Calculated properties

Task: estimate the r2SCAN+U result for rhombohedral Ni$_3$Cr$_2$SbP$_6$O$_{24}$ (space group R3).
Answer: electrons per atom (filled shells, Ni 3d) 8.1, band centre from the Fermi level (filled shells, Ni 3d) -2.43 eV, electrons per atom (filled shells, Cr 3d) 4.0, band centre from the Fermi level (filled shells, Cr 3d) -2.96 eV, electrons per atom (filled shells, Sb 5s) 0.7 and band centre from the Fermi level (filled shells, Sb 5s) -10.75 eV

Q: What does r2SCAN+rVV10 give for monoclinic AgAsBr$_4$ (space group C2/c)?
A: The electrons per atom (filled shells, Ag 4d) is 9.9, the band centre from the valence band top (filled shells, Ag 4d) is -2.44 eV, the electrons per atom (filled shells, As 4s) is 1.9, the band centre from the valence band top (filled shells, As 4s) is -10.11 eV, the electrons per atom (filled shells, As 4p) is 2.4 and the electrons per atom (filled shells, Br 4p) is 5.3.

Q: What does r2SCAN+rVV10 give for triclinic C$_9$H$_{10}$ClN$_3$O$_5$Ru (space group P-1)?
A: The electrons per atom (filled shells, N 2p) is 3.5, the band centre from the valence band top (filled shells, N 2p) is -5.77 eV, the electrons per atom (filled shells, H 1s) is 0.7, the band centre from the valence band top (filled shells, H 1s) is -6.24 eV, the electrons per atom (filled shells, Cl 3p) is 5.6 and the band centre from the valence band top (filled shells, Cl 3p) is -1.91 eV.

Q: What does r2SCAN meta-GGA give for KNaBeH4 (space group P63)?
A: The electrons per atom (filled shells, K 3p) is 6.0, the band centre from the valence band top (filled shells, K 3p) is -12.08 eV, the electrons per atom (filled shells, H 1s) is 1.2 and the band centre from the valence band top (filled shells, H 1s) is -1.15 eV.

Q: What does r2SCAN meta-GGA give for rhombohedral HgK$_3$Cs$_3$F$_8$ (space group R-3m)?
A: The electrons per atom (filled shells, Cs 5p) is 5.9, the band centre from the valence band top (filled shells, Cs 5p) is -5.90 eV, the electrons per atom (filled shells, K 3p) is 6.0, the band centre from the valence band top (filled shells, K 3p) is -10.53 eV, the electrons per atom (filled shells, Hg 5d) is 9.9 and the band centre from the valence band top (filled shells, Hg 5d) is -3.60 eV.

Task: estimate the r2SCAN+U result for tetragonal K2CoWO2(PO4)2 (space group P41212).
Answer: electrons per atom (filled shells, K 3p) 6.0, band centre from the valence band top (filled shells, K 3p) -12.01 eV, electrons per atom (filled shells, Co 3d) 7.2, band centre from the valence band top (filled shells, Co 3d) -2.13 eV, electrons per atom (filled shells, W 5d) 3.0 and band centre from the valence band top (filled shells, W 5d) -5.10 eV

Task: estimate the r2SCAN meta-GGA result for monoclinic SnPd$_2$As (space group P2$_1$/c).
Answer: electrons per atom (filled shells, Pd 4d) 9.2, band centre from the Fermi level (filled shells, Pd 4d) -3.71 eV, electrons per atom (filled shells, Sn 5s) 1.5, band centre from the Fermi level (filled shells, Sn 5s) -7.68 eV, electrons per atom (filled shells, Sn 5p) 2.5 and band centre from the Fermi level (filled shells, Sn 5p) -3.59 eV

Task: estimate the r2SCAN+rVV10 result for monoclinic C$_{12}$H$_8$N$_6$O$_2$S (space group C2/c).
Answer: electrons per atom (filled shells, C 2p) 2.8, band centre from the valence band top (filled shells, C 2p) -4.39 eV, electrons per atom (filled shells, H 1s) 0.7, band centre from the valence band top (filled shells, H 1s) -5.28 eV, electrons per atom (filled shells, O 2p) 4.7 and band centre from the valence band top (filled shells, O 2p) -4.17 eV

Q: What does r2SCAN meta-GGA give for rhombohedral ZnNi$_{16}$Ca$_2$ (space group R3m)?
A: The electrons per atom (filled shells, Ni 3d) is 8.9, the band centre from the Fermi level (filled shells, Ni 3d) is -2.09 eV, the electrons per atom (filled shells, Zn 3d) is 10 and the band centre from the Fermi level (filled shells, Zn 3d) is -7.46 eV.

Q: What does r2SCAN meta-GGA give for Sc2MgPd4Ga (space group R-3m)?
A: The electrons per atom (filled shells, Sc 3d) is 1.7, the band centre from the Fermi level (filled shells, Sc 3d) is -2.67 eV, the electrons per atom (filled shells, Pd 4d) is 9.4, the band centre from the Fermi level (filled shells, Pd 4d) is -3.52 eV, the electrons per atom (filled shells, Ga 4s) is 1.2 and the band centre from the Fermi level (filled shells, Ga 4s) is -6.78 eV.

Q: What does r2SCAN meta-GGA give for cubic Mg$_{23}$Th$_6$ (space group Fm-3m)?
A: The electrons per atom (filled shells, Th 6d) is 3.8, the band centre from the Fermi level (filled shells, Th 6d) is -1.29 eV, the electrons per atom (filled shells, Th 5f) is 0.3 and the band centre from the Fermi level (filled shells, Th 5f) is -0.80 eV.

Task: estimate the r2SCAN meta-GGA result for orthorhombic HgCu$_2$GeSe$_2$S$_2$ (space group Fmm2).
Answer: electrons per atom (filled shells, Ge 4p) 2.2, electrons per atom (filled shells, Se 4p) 4.7, band centre from the valence band top (filled shells, Se 4p) -3.62 eV, electrons per atom (filled shells, S 3p) 4.8 and band centre from the valence band top (filled shells, S 3p) -4.12 eV

Q: What does r2SCAN meta-GGA give for orthorhombic SnAgYS$_3$ (space group Pnma)?
A: The electrons per atom (filled shells, Ag 4d) is 9.8, the band centre from the valence band top (filled shells, Ag 4d) is -3.85 eV, the electrons per atom (filled shells, Y 4d) is 1.7, the electrons per atom (filled shells, Sn 5s) is 1.8, the band centre from the valence band top (filled shells, Sn 5s) is -5.55 eV and the electrons per atom (filled shells, Sn 5p) is 1.7.

Q: What does r2SCAN meta-GGA give for monoclinic PbSr$_5$O$_6$ (space group C2/m)?
A: The electrons per atom (filled shells, Pb 6s) is 1.8, the band centre from the valence band top (filled shells, Pb 6s) is -6.51 eV, the electrons per atom (filled shells, Pb 6p) is 1.2, the band centre from the valence band top (filled shells, Pb 6p) is -2.59 eV, the electrons per atom (filled shells, O 2p) is 5.3 and the band centre from the valence band top (filled shells, O 2p) is -1.70 eV.

Task: estimate the r2SCAN meta-GGA result for tetragonal Pd$_5$MnP (space group P4/mmm).
Answer: electrons per atom (filled shells, Mn 3d) 5.4, band centre from the Fermi level (filled shells, Mn 3d) -2.97 eV, electrons per atom (filled shells, Pd 4d) 9.3, band centre from the Fermi level (filled shells, Pd 4d) -3.07 eV, electrons per atom (filled shells, P 3p) 3.4 and band centre from the Fermi level (filled shells, P 3p) -5.39 eV

Q: What does r2SCAN meta-GGA give for Ni2Pd3Pt (space group C2/m)?
A: The electrons per atom (filled shells, Ni 3d) is 8.7, the band centre from the Fermi level (filled shells, Ni 3d) is -2.19 eV, the electrons per atom (filled shells, Pd 4d) is 9.3, the band centre from the Fermi level (filled shells, Pd 4d) is -2.76 eV, the electrons per atom (filled shells, Pt 5d) is 9.0 and the band centre from the Fermi level (filled shells, Pt 5d) is -3.56 eV.

Task: estimate the r2SCAN meta-GGA result for AgCu2AlSe4 (space group I-42m).
Answer: electrons per atom (filled shells, Ag 4d) 9.7, band centre from the Fermi level (filled shells, Ag 4d) -3.78 eV, electrons per atom (filled shells, Cu 3d) 9.6, band centre from the Fermi level (filled shells, Cu 3d) -2.26 eV, electrons per atom (filled shells, Al 3p) 1.7 and electrons per atom (filled shells, Se 4p) 4.7

Q: What does r2SCAN meta-GGA give for monoclinic Pt$_3$FeSb$_8$ (space group P2/m)?
A: The electrons per atom (filled shells, Fe 3d) is 6.9, the band centre from the Fermi level (filled shells, Fe 3d) is -2.06 eV, the electrons per atom (filled shells, Pt 5d) is 8.9, the band centre from the Fermi level (filled shells, Pt 5d) is -4.22 eV, the electrons per atom (filled shells, Sb 5s) is 1.7 and the band centre from the Fermi level (filled shells, Sb 5s) is -9.58 eV.

Q: What does r2SCAN meta-GGA give for Pd4Pt4Zn (space group I4/mmm)?
A: The electrons per atom (filled shells, Pd 4d) is 9.3, the band centre from the Fermi level (filled shells, Pd 4d) is -2.78 eV, the electrons per atom (filled shells, Pt 5d) is 9.0, the band centre from the Fermi level (filled shells, Pt 5d) is -3.11 eV, the electrons per atom (filled shells, Zn 3d) is 10 and the band centre from the Fermi level (filled shells, Zn 3d) is -7.12 eV.

Task: estimate the r2SCAN+rVV10 result for monoclinic C$_5$H$_8$BrCuF$_2$NO$_2$ (space group P2$_1$/m).
Answer: electrons per atom (filled shells, C 2p) 2.8, band centre from the valence band top (filled shells, C 2p) -5.09 eV, electrons per atom (filled shells, O 2p) 5.1, band centre from the valence band top (filled shells, O 2p) -4.28 eV, electrons per atom (filled shells, Br 4p) 5.0 and band centre from the valence band top (filled shells, Br 4p) -2.24 eV

Q: What does r2SCAN+rVV10 give for triclinic C$_{11}$H$_{20}$AuClN$_4$O (space group P-1)?
A: The electrons per atom (filled shells, C 2p) is 2.9, the band centre from the valence band top (filled shells, C 2p) is -5.20 eV, the electrons per atom (filled shells, O 2p) is 4.8, the band centre from the valence band top (filled shells, O 2p) is -3.71 eV, the electrons per atom (filled shells, Cl 3p) is 5.7 and the band centre from the valence band top (filled shells, Cl 3p) is -0.73 eV.

Q: What does r2SCAN+rVV10 give for triclinic Ga$_2$MgTe$_3$Se (space group P1)?
A: The electrons per atom (filled shells, Ga 4s) is 1.1, the band centre from the valence band top (filled shells, Ga 4s) is -6.78 eV, the electrons per atom (filled shells, Ga 4p) is 1.9, the electrons per atom (filled shells, Te 5s) is 1.7, the band centre from the valence band top (filled shells, Te 5s) is -10.56 eV and the electrons per atom (filled shells, Te 5p) is 4.5.

Task: estimate the r2SCAN meta-GGA result for Mg2Ni6BC (space group Fm-3m).
Answer: electrons per atom (filled shells, Ni 3d) 8.9, band centre from the Fermi level (filled shells, Ni 3d) -2.24 eV, electrons per atom (filled shells, B 2p) 3.0, band centre from the Fermi level (filled shells, B 2p) -4.64 eV, electrons per atom (filled shells, C 2p) 3.6 and band centre from the Fermi level (filled shells, C 2p) -5.90 eV

Q: What does r2SCAN meta-GGA give for Hf12In3Bi (space group P4/mmm)?
A: The electrons per atom (filled shells, Bi 6s) is 1.5, the band centre from the Fermi level (filled shells, Bi 6s) is -12.22 eV, the electrons per atom (filled shells, Bi 6p) is 3.5 and the band centre from the Fermi level (filled shells, Bi 6p) is -4.14 eV.

Q: What does r2SCAN meta-GGA give for Rb7NaBe2O6 (space group P-1)?
A: The electrons per atom (filled shells, Rb 4p) is 5.9, the band centre from the valence band top (filled shells, Rb 4p) is -10.79 eV, the electrons per atom (filled shells, O 2p) is 5.3 and the band centre from the valence band top (filled shells, O 2p) is -1.10 eV.

Task: estimate the r2SCAN meta-GGA result for tetragonal Zn$_4$AgBa$_2$Ge$_3$ (space group P-4m2).
Answer: electrons per atom (filled shells, Ba 5p) 6.0, band centre from the Fermi level (filled shells, Ba 5p) -13.68 eV, electrons per atom (filled shells, Ag 4d) 9.9, band centre from the Fermi level (filled shells, Ag 4d) -5.28 eV, electrons per atom (filled shells, Zn 3d) 10 and band centre from the Fermi level (filled shells, Zn 3d) -7.61 eV

Task: estimate the r2SCAN meta-GGA result for tetragonal In$_2$Ni$_6$C (space group P4/mmm).
Answer: electrons per atom (filled shells, Ni 3d) 8.8, band centre from the Fermi level (filled shells, Ni 3d) -2.08 eV, electrons per atom (filled shells, In 5s) 1.2, band centre from the Fermi level (filled shells, In 5s) -6.97 eV, electrons per atom (filled shells, In 5p) 2.4 and band centre from the Fermi level (filled shells, In 5p) -4.14 eV

Task: estimate the r2SCAN+U result for orthorhombic Ta$_{16}$Cu$_9$O$_{48}$ (space group Fmmm).
Answer: electrons per atom (filled shells, Cu 3d) 9.3, band centre from the Fermi level (filled shells, Cu 3d) -4.47 eV, electrons per atom (filled shells, Ta 5d) 2.3, band centre from the Fermi level (filled shells, Ta 5d) -5.98 eV, electrons per atom (filled shells, O 2p) 4.9 and band centre from the Fermi level (filled shells, O 2p) -4.72 eV

Q: What does r2SCAN+rVV10 give for trigonal SnLaTlBr$_6$ (space group P-31c)?
A: The electrons per atom (filled shells, Tl 6s) is 2.0, the band centre from the valence band top (filled shells, Tl 6s) is -3.90 eV, the electrons per atom (filled shells, Tl 6p) is 0.8, the electrons per atom (filled shells, La 5d) is 1.6, the electrons per atom (filled shells, La 4f) is 0.2 and the band centre from the valence band top (filled shells, La 4f) is -1.82 eV.

Q: What does r2SCAN meta-GGA give for trigonal Pt$_2$MgLaGe$_2$ (space group P-3m1)?
A: The electrons per atom (filled shells, Ge 4s) is 1.5, the band centre from the Fermi level (filled shells, Ge 4s) is -9.10 eV, the electrons per atom (filled shells, Ge 4p) is 3.1 and the band centre from the Fermi level (filled shells, Ge 4p) is -3.39 eV.

Q: What does r2SCAN+rVV10 give for orthorhombic SnSr$_4$SbO (space group Cmcm)?
A: The electrons per atom (filled shells, Sn 5s) is 1.7, the band centre from the Fermi level (filled shells, Sn 5s) is -6.39 eV, the electrons per atom (filled shells, Sn 5p) is 4.1, the band centre from the Fermi level (filled shells, Sn 5p) is -0.71 eV, the electrons per atom (filled shells, Sb 5s) is 1.8 and the band centre from the Fermi level (filled shells, Sb 5s) is -8.31 eV.

Q: What does r2SCAN meta-GGA give for tetragonal Al$_2$Ni$_9$Hf (space group P4/mmm)?
A: The electrons per atom (filled shells, Hf 5d) is 3.3, the band centre from the Fermi level (filled shells, Hf 5d) is -3.21 eV, the electrons per atom (filled shells, Ni 3d) is 8.9, the band centre from the Fermi level (filled shells, Ni 3d) is -2.02 eV, the electrons per atom (filled shells, Al 3p) is 2.4 and the band centre from the Fermi level (filled shells, Al 3p) is -4.30 eV.